Computed values

| crystal | symmetry | method | lattice parameter along the a axis [Å] |
|---|---|---|---|
| cubic CrF6K2Li | Fm-3m, No. 225 | DFT (r2SCAN) | 7.926 |